First-principles data

Q: What does transition-state theory on rev-vdW-DF2//r2SCAN+rVV10 give for the etch step (*O)SiF3 + HF(g) + HF(g) → *OH + HF(g) + SiF4(g) (HF breaking the last Si-O back bond, with a second HF as the proton's relay; once the site has reacted with 2 HF) on amorphous SiO₂ with 1.4 × 10¹⁴ free OH groups/cm² (Si center with bond distances of 1.56, 1.57 and 1.58 Å to F and 1.59 Å to O before reaction, 1.59 Å bond cleaved, 1.45 nm² simulation cell) (remark: r2SCAN+rVV10 missed its lab check on barriers; a lower path may exist; one patch of a glass that a learned potential made; one site of one small amorphous model; the barrier may be largely the molecule's release from another site; the surface is metastable, as it has a lower form)?
A: The log10 of the rate constant in s⁻¹ for reaction from the adsorbed state at 25 °C is -8.9, the log10 of the rate constant in s⁻¹ for reaction from the adsorbed state at 250 °C is 0.2 and the log10 of the rate constant in s⁻¹ for reaction from the adsorbed state at 600 °C is 5.1.

Task: estimate the r2SCAN result for an ordered alloy with Bi on 1 of 8 P sites in indium(III) phosphide (InP) [F4̄3m] (neutral In₈P₇Bi supercell, space group F4̄3m, (111)[112̄] shear, all other stress components relaxed).
Answer: length of the most stretched In–Bi bond at 17.5% shear strain 2.801 Å, length of the most stretched In–Bi bond at 21% shear strain 2.812 Å, length of the most stretched In–Bi bond at 22.8% shear strain 2.818 Å, length of the most stretched In–Bi bond at 24.5% shear strain 2.830 Å, length of the most stretched In–Bi bond at 26.2% shear strain 2.840 Å and length of the most stretched In–Bi bond at 28% shear strain 2.858 Å

Q: What does r2SCAN ΔSCF on r2SCAN+rVV10 geometries give for an Al atom (bonded to 3 Cl, and to O of the surface) of intact adsorbed AlCl3 on TiO₂(101) (anatase, clean surface) (adsorbed at a surface density of 0.86 × 10¹⁴ per cm²) (remark: not checked against measurements)?
A: The Al 2p3/2 core-level shift with respect to Al bound to 3 Cl atoms in gaseous AlCl₃ is -2.46 eV, the Al 2p3/2 BE shift, initial-state part (reference: Al bonded to 3 Cl in gas-phase AlCl₃) is -1.04 eV and the Al 2p3/2 final-state shift (screening part only) vs. Al bonded to 3 Cl in AlCl₃(g) is -1.42 eV.

Task: estimate the RPBE ΔSCF on r2SCAN+rVV10 geometries result for a C atom (bonded to 3 H and N; one of 6 alike) of intact adsorbed ZrCp(NMe2)3 on pristine iridium (111) substrate (adsorbed at a surface density of 0.98 × 10¹⁴ per cm²) (remark: not checked against measurements; at best metastable, as a reacted form is lower).
Answer: C 1s XPS chemical shift vs. C bonded to 3 H and N in gas-phase CpZr[N(CH3)2]3 (adsorbate-free surface work function added) -0.15 eV

Q: What does r2SCAN give for missing O atom with 2 H atoms added, near the boundary of amorphous La₂O₃ on amorphous SiO₂ (1.8 Å into the a-La₂O₃ from interface 1) (remark: one site in one model; the passivant doesn't stay bonded at the defect; the defect moves or rebonds away from this site; its depth differs with its charge; this method missed its lab check)?
A: The O-H bond length, charge state +4 is 0.970 Å, the harmonic ν(O-H) at charge state +4 is 3684 1/cm, the O-H stretching-mode wavenumber including anharmonicity, charge state +4 is 3503 1/cm, the harmonic ν(O-D) at q = +4 is 2682 1/cm and the anharmonic ν(O-D), q = +4 is 2586 1/cm.

Task: estimate the r2SCAN result for the Ge_{Si}–Cᵢ center in diamond cubic elemental silicon (net magnetization 0 μB (q = 0), 1 μB (q = -1)) (remark: such energies were too low in their lab check).
Answer: vertical photoionisation energy for electron release from charge state -1 0.21 eV, Eem for hole capture at q = -1 (vertical, if radiative) 0.56 eV and vertical photoionization energy for hole emission from charge state 0 0.77 eV

Q: What does r2SCAN+rVV10 give for a shorted metal-ferroelectric-metal structure of Pca2_1 Hf₀.₅Zr₀.₅O₂(001) with W(110) as top and bottom electrodes (8 cation planes thick, ordered alloy, bcc W strained to fit the film, abrupt single-domain model, polarization counted from cubic fluorite, with Sr in place of all the outermost cations and 1 O removed for each outermost cation at its top interface, polarized away from the top interface, planes counted from the interface that the polarization points away from) (remark: not checked against measurements)?
A: The mean Bader charge per cation in cation plane 7 is 2.66 e and the mean Bader charge per cation in cation plane 8 is 2.27 e.

Q: What does PBEsol give for polar orthorhombic (Pca21) Hf0.5Zr0.5O2 with Y on 6.25% of the cation sites and Ta on 6.25% of the cation sites ((001) film at -2% biaxial strain, one quasi-random Hf14Zr14Y2Ta2O64 cell, uniform polarization reversal with oxygen crossing the cation planes, through Pbcm) (remark: not checked against measurements)?
A: The energy barrier for polarization reversal is 127.7 meV per formula unit, the energy of the polarization-reversed state with respect to the starting state, for a fixed dopant arrangement is -0.2 meV per formula unit and the ferroelectric polarization Ps along c, half of the total reversal 2P_s is 66.2 μC/cm².